DFT results

Compound & System & Theory & Remark & Segregation energy E$_{seg}$ relative to the slab centre (negative = favourable) [eV per Al] \\
\hline
vacuum-separated HfO$_{2}$ ($\bar{1}$11) slab containing 6 cation layers and constructed from the monoclinic structure (space group P21/c) & bare, doped with 1 Al for Hf and 1 interstitial H per 44 Å² cell, dopants in the outermost cation layer & one-shot HSE06 on r2SCAN+rVV10 orbitals and geometries & the same calculation in r2SCAN+rVV10 missed its lab check & -1.355 \\